Crystal	Symmetry	Case	Theory	Result
YPaO4	I41/amd	ε_biax = +4.5% in the (001) plane, all other strains zero	MACE-MPA-0+D3(BJ) (machine-learned potential)	ΔE vs. the undeformed cell 73.05 meV/atom; mean in-plane stress σ_∥ (positive = tensile) 18.44 GPa
4H-SiC	-	(0001) biaxial strain, ε = +1.2%	non-SCC DFTB (tight binding)	ΔE vs. the undeformed cell 4.718 meV/atom; mean in-plane stress σ_∥ (positive = tensile) 5.671 GPa
FeCoMnNi	Pmmm	+1% uniaxial strain along [100]	MEAM (force field)	ΔE vs. the undeformed cell 0.466 meV/atom; axial stress under uniaxial loading (tensile positive) 1.305 GPa
CoCu5Sn6	R-3	+3% biaxial strain in the (0001) plane, other dimensions held	SevenNet-l3i5 (machine-learned potential)	ΔE vs. the undeformed cell 16.98 meV/atom; mean in-plane stress σ_∥ (positive = tensile) 4.511 GPa
Ga6P5As	P3m1	shear strain of +6.75% between the [0001] and [1-100] directions	GFN1-xTB (tight binding)	ΔE vs. the undeformed cell 9.910 meV/atom; shear stress component 2.064 GPa
IrCo2Cu2Al10	P4mm	+3% biaxial strain in the (001) plane	PET-OMAD-S (machine-learned potential)	ΔE vs. the undeformed cell 16.43 meV/atom; mean in-plane stress σ_∥ (positive = tensile) 5.485 GPa
Mg5ZnO6	C2/m	+2.4% biaxial strain in the (001) plane	PET-OMAD-S (machine-learned potential)	ΔE vs. the undeformed cell 9.596 meV/atom; mean in-plane stress σ_∥ (positive = tensile) 6.332 GPa
Ca2ZnO3	Immm	(001) biaxial strain, ε = +2.4%	rigid-ion Morse (force field)	ΔE vs. the undeformed cell 9.967 meV/atom; mean in-plane stress σ_∥ (positive = tensile) 5.260 GPa